W replacing Hf near the interface of amorphous HfO2 on a single WS2 layer, 7-coordinated site (all O) in amorphous HfO2, 2.2 Å away from interface 1 / HSE06+D3(BJ) (remark: one site in one model; shallow levels aren't counted; its depth differs with its charge) / stable defect charge at EF = EV of 1L-WS2 2 e / most stable charge state for EF at the CBM of single-layer WS2 1 e